Calculated properties

* W [Im-3m, no. 229], ordered alloy formed by replacing 1 out of every 16 W atoms with S, P4mm W15S cell, zero net charge, [100] tensile loading, transverse and shear stresses relaxed: r2SCAN meta-GGA (remark: the cell distorts with no load, and only one orientation of that was followed) strain energy (at 11.2% tensile strain) 157.2 meV/atom, strain energy (at 12.5% tensile strain) 186.2 meV/atom, strain energy (at 15% tensile strain) 238.6 meV/atom, strain energy (at 17.5% tensile strain) 290.3 meV/atom, strain energy (at 20% tensile strain) 340.5 meV/atom